DFT results

rSCAN gives Nb2O5 (#12) (shear strain of +3.38% between the [100] and [010] directions) a mean electron mass of 0.75 m_e. As measured, unstrained Nb2O5 (phase not stated) has an electron mass of 3 m_e (density-of-states).